formula & space group & theory & remark & theoretical band gap [eV] \\
\hline
MgMnO2 & R-3m & HSE06 & - & 3.6 \\
Ti2Cu2Nd2Ba2O11 & No. 123 & r2SCAN & 4f levels left out & 0.5 \\
NaHgAs & P21/m & r2SCAN+rVV10 & - & 1.3 \\
Sc4N & Cmce & r2SCAN & - & 0.0 \\